TiI₄ adsorbed on hydroxylated monoclinic HfO₂(1̄11) with 2.3 × 10¹⁴ terminal and 2.3 × 10¹⁴ bridging OH per cm², coverage 0.76 × 10¹⁴ cm⁻², molecular state
functional: r²SCAN+rVV10
remark: a bond of the surface opens
net charge of the adsorbed species by Bader partitioning: -0.21 e
vacuum energy level shift on adsorption: 0.41 eV